When one adsorbed Nb atom on an Cu(111) substrate is calculated with r2SCAN+rVV10, the shortest adatom–Cu bond length at the saddle point of the hop with the lowest activation energy is 2.46 Å, the zTS − z_top(clean) for the lowest-barrier hop is 1.95 Å, the atoms-in-molecules (AIM) charge at the saddle point of the minimum-barrier hop is 0.64 e and the magnitude of the adatom's Hirshfeld magnetic moment (spin only) at the easiest hop's transition state is 2.87 Bohr magnetons.

We ran HISS on an ordinary Ge–Ge bond in the vicinity of the interface of nitrided GeO2 with (001) germanium (1.1 Å into the Ge from interface 2) (remark: one site in one model; one charge is only metastable; the same calculation in HSE06 missed its lab check) and found that its +2/0 trap level above the germanium valence band edge is -0.53 eV.

When the Ru-Cl pair (Ru on Mo's site and Cl on Mo's site) in Mo (space group Im-3m) (108-site supercell) is calculated with RPBE on rescaled r2SCAN geometries (remark: not checked against measurements; only an order of magnitude, with no vibrational entropy), the equilibrium log₁₀[c_pair/(c1 c2)] in dilute solution at 100 °C (c1 and c2 for unpaired atoms, all concentrations per host atom) is 5.2 and the equilibrium log₁₀[c_pair/(c1 c2)] in dilute solution at 400 °C (c1 and c2 for unpaired atoms, all concentrations per host atom) is 3.3.

We ran one-shot HSE06 on r2SCAN+rVV10 orbitals and geometries on a free-standing HfO2 slab (parent phase: polar orthorhombic Pca21, orientation: (100), cation layers: 6) (polar axis c, with 1 × (3 O replaced by 2 N) on each face per 25 Å² cell) (remark: not checked against measurements; the k-mesh can miss a band edge) and found that its electron affinity (EA) based on the bulk conduction band edge, averaged over the top and bottom surfaces is 2.76 eV.

We ran r2SCAN molecular dynamics on one impact of a neutral 5 eV H atom on reconstructed bare β-Si3N4(0001) (incident along the normal, on a line that passes 1.78 Å from N 0.8 Å below the top and 0.46 Å from Si 1.9 Å below the top, slab at 0 K, depths below the host's highest atom, negative above it) (remark: one trajectory, not a mean) and found that its projectile kinetic energy at 0.3 fs is 5.06 eV, its projectile kinetic energy at 2.3 fs is 5.09 eV, its projectile kinetic energy at 4.3 fs is 4.98 eV, its projectile kinetic energy at 6.4 fs is 4.23 eV, its projectile kinetic energy at 8.7 fs is 0.78 eV and its projectile kinetic energy at 10 fs is 2.10 eV.

We ran transition-state theory on r2SCAN+rVV10 on the reaction Si-O + H2S → Si-SH + H-O of one molecule with one Si-O bond in amorphous HfSiO4 (at one 1.61 Å bond picked for a low transition state and for a low product, with the attacked Si bonded to 4 O, and the leaving O to 1 Si and 1 Hf at an angle of 137° to the bond) (remark: not checked against measurements; a learned potential made the glass; other bonds change too; the search is unsure in glasses with a metal; the highest of 2 saddles; the attacked bond doesn't fully break; a higher saddle may lie on the way; no tunnelling or back reaction) and found that its decadic logarithm of the rate in s⁻¹, normalised per bond, with the dissolved molecules in equilibrium with 1 bar of gas at 400 °C is 3.8 and its decadic logarithm of the rate in s⁻¹, normalised per bond, with the dissolved molecules in equilibrium with 1 bar of gas at 900 °C is 4.3.

When W transport along the (11-22)/[1-100] symmetric tilt grain boundary in hexagonal close-packed Ru is calculated with RPBE (remark: the same calculation in r2SCAN missed its lab check), the ΔE for moving the solute from its most stable bulk Ru site to the segregation site (negative = downhill) is -0.14 eV.

When O2_ads → 2 O_ads on Rh(211) (CH2CHCH2 precoverage = 2.8 nm⁻²) (1.07 nm² cell) is calculated with rev-vdW-DF2 (remark: not checked against measurements; the layer rearranges into a higher form than its reference, and a lower one may exist), the energy of reaction with all species adsorbed separately is -2.07 eV.

When solid Cr(tmeda)(BH4)2 (molecular crystal, space group C2/c, 2 formula units per primitive cell) is calculated with r2SCAN-D4//rev-vdW-DF2 (remark: the same calculation in rev-vdW-DF2 missed its lab check on differences between like compounds; melting and decomposition are ignored; this method overstates metal-organics' vapor pressures, on average over tenfold), the log10(p_vap/Pa) at 25 °C is -9.1, the log10(p_vap/Pa) at 250 °C is 1.6, the log10(p_vap/Pa) at 300 °C is 2.8, the log10(p_vap/Pa) at 350 °C is 3.8 and the sublimation point at 1 Torr is 545 K.

When a Ga atom (bonded to 4 O; 2.67 Å from the defect) at interstitial H (charge -1; as a hydroxyl; nearest metals Zn at 2.2 Å, Zn at 2.4 Å, Zn at 2.5 Å, Zn at 2.6 Å and Zn at 2.7 Å) in amorphous Ga-Zn-O with Ga:Zn = 1:2 is calculated with HSE06 on r2SCAN geometries (remark: such values missed their lab check; a learned potential made the glass; metals trap two of the electrons, and in HSE06 such forms are almost never as stable as charge +1; includes a lasting rearrangement of the glass), the C_Q(⁷¹Ga) is 16.8 MHz.

When SiHCl3* dissociation to SiCl3* and H* on the Co/Si-terminated CoSi(100) surface at a preadsorbed Co coverage of 20.5 nm⁻² (1.17 nm² cell) is calculated with optB88-vdW//rev-vdW-DF2 (remark: the same calculation in rev-vdW-DF2 missed its lab check on clean surfaces' barriers; it may split as it lands; the path may rise further; only an estimate, as no saddle converged; further bonds break past the saddle), the activation barrier relative to the adsorbed reactant is 0.38 eV.

When the reaction O-H* + V(NMe2)4 → O-V(NMe2)3* + HNMe2 (first ligand exchange) on α-phase Al2O3(0001) surface after hydroxylation, with an areal density of bridging OH of 15.3 nm⁻² (1.37 nm² cell) is calculated with HSE06-D3(BJ)//r2SCAN+rVV10 (remark: not checked against measurements), the reactant adsorption energy (negative if bound) is -0.89 eV, the net reaction energy including product desorption, from separated reactants to separated products is -0.97 eV, the reaction energy for the lowest-energy site found, between separated reactants and separated products is -1.07 eV, the product-complex energy relative to the separated reactants (products adsorbed, not yet desorbed) is -1.54 eV and the energy needed to release the adsorbed product into the gas phase is 0.58 eV.

We ran r2SCAN+rVV10 on the removal of one surface atom as AsBr3(g) on initially bare GaAs(110), after adsorbing 8.9 Br per nm² (1.35 nm² cell) (remark: not checked against measurements; a rebuilt layer, which a real surface needn't reach; an upper bound) and found that its removal energy at the easiest site found, with any ligands taken from the surface is 3.53 eV.

We ran rev-vdW-DF2 on NbI5 on CH3-covered, Si-terminated NbSi2(10-12) (CH3 coverage 6.5 nm⁻²) (1.53 nm² cell) (remark: the surface itself rearranges; includes a transfer of charge that depends on the cell, and is probably overstated; may include a further rebuilding of the surface) and found that its q_Bader(ads) is -0.48 e, its adsorption-induced work function shift Δφ is 1.21 eV and its highest harmonic vibrational frequency of the adsorbate is 248 cm-1.

When Nb on Mo's site next to O on S's site in 2H-MoS2 (space group P63/mmc) (2H polytype, at the measured lattice, charge -1, atom: O with 2 Mo at 2.07 Å and 1 Nb at 2.08 Å, part of the defect) is calculated with HSE06 ΔSCF on r2SCAN geometries (remark: such values missed their lab check), the O 1s core-level shift with respect to O_S in the 0 charge state is -0.60 eV.

When Rh3Li (space group Imm2) (averaged over orientations, single crystal with fully diffuse surfaces) is calculated with PBEsol + a Boltzmann size-effect model (remark: not checked against measurements; its bulk resistivity comes from a calculation that missed its lab check), the ρ(295 K) of a square wire, w = h = 5 nm is 27.7 μΩ cm, the ρ(295 K) of a square wire, w = h = 10 nm is 20.0 μΩ cm, the ρ(295 K) of a square wire, w = h = 20 nm is 16.2 μΩ cm and the ρ(295 K) of a square wire, w = h = 50 nm is 14.1 μΩ cm.

We ran transition-state theory with Eckart tunneling on PBE0-D3(BJ)//ωB97X-D3(BJ) on the gas-phase reaction Ru(C2H5)Cp(CO)2 + Si(NH2)4 → Ru(C2H5)(NH2)(CO)2 + Si(NH2)3(cyclo[CHCHCHCHCH]) (second reactant: a molecular model of an amino group; surface modeled: silicon nitride) (remark: not checked against measurements; in ωB97M-V at 300 °C it's limited by the products' separation, so only an upper bound; another of the model's groups binds in the highest saddle, which may lie too low) and found that its log10 of the bimolecular rate constant in cm³/(molecule·s) at 100 °C (high-pressure limit) is -41.1, its log10 of the bimolecular rate constant in cm³/(molecule·s) at 200 °C (high-pressure limit) is -33.9, its log10 of the bimolecular rate constant in cm³/(molecule·s) at 300 °C (high-pressure limit) is -30.0 and its log10 of the bimolecular rate constant in cm³/(molecule·s) at 400 °C (high-pressure limit) is -27.9.

When the reaction 5 Ti(CH3)Cl3(g) + 21 SiH3Cl(g) → Ti5Si3(s) + 18 SiH2Cl2(g) + 11 H2(g) + 5 CH4(g) is calculated with rev-vdW-DF2 (remark: this method missed its lab check, putting depositions too far uphill), the electronic contribution to the reaction energy is -4.91 eV, the reaction free energy at 200 °C with each gas at 1 bar is -7.82 eV, the reaction free energy at 300 °C with each gas at 1 bar is -8.46 eV and the reaction free energy at 400 °C with each gas at 1 bar is -9.10 eV.

When an ordered monolayer of the aminosilane C10H17NSi (O-H* + R-SiMe2(NMe2) → O-SiMe2R* + HNMe2, R = phenyl) on hydroxylated rutile SnO2(110), with 4.7 terminal OH and 4.7 bridging OH per nm² (3.11 molecules per nm², 2 per cell) is calculated with optB88-vdW on rev-vdW-DF2 geometries (remark: not checked against measurements; sensitive to the slab's thickness), the energy change per molecule on reaction of the gas with the uncoated surface (negative if energy is released) is -0.61 eV.

When gaseous NiF(acac) (name: (acetylacetonato)fluoronickel) is calculated with G0W0@ωB97X-D3(BJ)//ωB97X-D3(BJ) (remark: not checked against measurements), the binding energy of occupied level 31, counted from the highest, with levels of like energy grouped is 15.9 eV, the binding energy of occupied level 32, counted from the highest, with levels of like energy grouped is 16.8 eV, the binding energy of occupied level 33, counted from the highest, with levels of like energy grouped is 16.9 eV, the binding energy of occupied level 34, counted from the highest, with levels of like energy grouped is 17.2 eV, the binding energy of occupied level 35, counted from the highest, with levels of like energy grouped is 17.5 eV and the binding energy of occupied level 36, counted from the highest, with levels of like energy grouped is 18.6 eV.

We ran DFT-PBEsol on titanium atom replacing iridium at the Σ3 [1-10](112) symmetric tilt grain boundary in IrAl of CsCl type (one solute atom per 0.88 nm²) (remark: not checked against measurements) and found that its segregation energy at the most stable site, relative to a substitutional site in bulk IrAl (negative = favorable segregation) is -0.52 eV.

We ran r2SCAN+rVV10 on the Rh(111)/wz-Al0.67Sc0.33N(0001)/Rh(111) heterostructure under short-circuit conditions (8 cation planes thick, ordered alloy with zigzag chains of the rarer cation, fcc Rh strained to fit the film, abrupt single-domain model, polarized from bottom to top, with one N moved from the film's outermost layer into the electrode at the top interface, one per 83 Å², neutral cell, planes counted from the interface that the polarization points away from) (remark: not checked against measurements) and found that its out-of-plane polar offset Δz(cation–anion) at cation plane 7 is 0.48 Å and its out-of-plane polar offset Δz(cation–anion) at cation plane 8 is 0.68 Å.

When ZnSe (space group F-43m) (in tension along [111], other stresses relaxed) is calculated with DFT (r2SCAN) (remark: this method missed its lab check), the ideal tensile strength (ITS, first local maximum in true stress) is 10.3 GPa and the σ_ideal/E is 0.101.

We ran ωB97M-V//r2SCAN+rVV10 on the reaction Ge2H6(g) + Cl* → GeH3* + GeH3Cl(g) (exchange with a surface group; the two bonds swap partners) at a surface Sn atom next to Ge on (2×1) phase of Cl-covered Ge(001) (2.56 nm² cell) (remark: not checked against measurements; other bonds change too) and found that its transition-state energy relative to the adsorbed state is 1.88 eV, its relative energy of the transition state (zero = separated reactants) is 1.42 eV, its reverse reaction barrier relative to the adsorbed product state is 2.16 eV and its overall barrier height, largest energy difference between any state and a later, higher one, counting desorption is 1.88 eV.